| compound | space group | case | functional | E_form (E_F at midgap) [eV] |
|---|---|---|---|---|
| ordered Ga0.25Al0.75N | #215 | N_Al, Δμ at the growth limit of lowest defect ΔH_f | r²SCAN with HSE06 band edges | 9.19 |